Computed values

With PBEsol, we obtain for Ge5 Si3 (P-43m, #215) a lattice constant a of 5.588 Å, a density of 4.259 g/cm³ and a mean distance to the nearest neighbour of 2.415 Å.